DFT results

Crystal & Symmetry & Case & Theory & Substitution energy [eV] \\
\hline
HgGa2Po4 & I-42m & Zn substituting for Ga, 1 in 10 & PET-MAD-S 1.6 (machine-learned potential) & 0.11 \\
Sn2GeSi3N8 & Cm & C substituting for N (site 1 of 6), 1 in 16 & MACE-MPA-0 (machine-learned potential) & 2.11 \\